{"compound": "Ga3Al2As5", "space_group": "R3m", "method": "PBE+D4", "remark": "doubtful: it includes the strain energy of another functional's geometry", "formation energy from the elements [eV/atom]": -0.36}
{"compound": "lead metatantalate (PbTa2O6)", "space_group": "R3", "method": "HSE06@PBE", "calculated bandgap [eV]": 4.74}